First-principles data

Within transition-state theory on r2SCAN+rVV10 (no better than guessing on published processes), the initial uptake of bis(ethylcyclopentadienyl)ruthenium with no inhibitor on bare WC(0001), ending in W versus methylated amorphous SiO2 (a model of SiOCH), with 2.8 Si-CH3 and 1.4 OH per nm² (precursor pressure at the surface 10 Pa) (remark: this method missed its lab check on sticking probabilities; first steps on ideal surfaces, not a film's selectivity; one patch of a glass that a learned potential made; the limits are for a further step that takes 1 s or no time; the slab may have a lower form; this approach missed its lab check on selectivity; uptake on SiOCH may be too high; uptake on WC(0001) may be too high) is found to have a lower limit of log10 of the uptake rate on WC(0001) over that on SiOCH (150 °C) of 18.8 and a upper limit of log10 of the uptake rate on WC(0001) over that on SiOCH (150 °C) of 22.8.